DFT results

r²SCAN predicts that Zn₃Se₂Te in I-4m2, #119 (uniaxially strained by +2% along [100]) has a strong-absorption onset (α = 10 μm⁻¹) of 2.975 eV, a spectral reflectance at 589 nm of 23.60 %, a 589 nm refractive index of 2.877, an absorption index k at 589 nm of 0.176, a 193 nm refractive index of 1.815 and an absorption index k at 193 nm of 2.153.
r²SCAN predicts that RuCuC5N6O in I4mm has a magnetic moment per atom of 0.1 Bohr magnetons per atom.
HSE predicts that Li₂BaCrO₄ in I-42m, #121 (↑↑ spin arrangement) has a magnetic moment per atom of 0.2 Bohr magnetons per atom.
GGA-PBEsol gives La₄NiO₈ in Cmmm, #65 an enthalpy of formation of -2.8 eV per atom.
rev-vdW-DF2 predicts that SnMoSeTe₃ in P-6m2, #187 has an enthalpy of formation of -0.1 eV per atom.
PBEsol+DMFT predicts that Hf₅Co₄Ge in P4/mmm, #123 has a largest lasting magnetic moment of any d shell in the paramagnetic regime of 0.420 μB, a max. instantaneous d moment of 1.464 μB and a quasiparticle mass enhancement factor m*/m_b of 1.524.
GGA-PBEsol predicts that In₄SiO₈ in C2/m, #12 has a mean atomic volume of 13 A^3/atom.
GGA-PBEsol predicts that LaYO2Te in I4mm has an average electron effective mass of 5.10 mₑ.
MACE-MPA-0 (machine-learned potential) gives RuGa₂ in P4/mmm, #123 a G_VRH of 43.00 GPa, an E_VRH of 113.9 GPa, a C11 of 183.1 GPa, a C12 of 43.42 GPa, a C13 of 84.34 GPa and a C33 of 188.9 GPa.
GGA-PBEsol predicts that Sn2CoNi9 in P4/mmm has a computed energy band gap of 0.0 eV.
GFN1-xTB (tight binding) gives ScBi₂Se₄ in R-3m, #166 (remark: doubtful: it relaxed to a cell whose proportions differ from the given one's by over 8%) a lowest zone-center optical phonon frequency (negative if imaginary) of 32.95 cm^-1.
r2SCAN+SOC predicts that La₄SbP₂Se in P2/m, #10 has a mean atomic volume of 30 A^3/atom.
GGA-PBEsol gives SrMoPO₂ in P4/mmm, #123 a DOS within ~0.2 eV of E_F of 0.317 states/eV per atom.
optB86b-vdW+SOC predicts that Ba2PtIrSb2 in P-6m2 has a DOS within ~0.2 eV of E_F of 0.858 states/eV per atom.
PET-MAD-S 1.6+D3(BJ) (machine-learned potential) gives SnHg₃Se₂Te₂ in Cmm2, #35 an enthalpy of formation of -0.2 eV per atom.
rev-vdW-DF2 predicts that Sn₂GeS₆ in R-3, #148 (under 3 GPa) has a m_h* (harmonic average over directions) of 0.591 mₑ.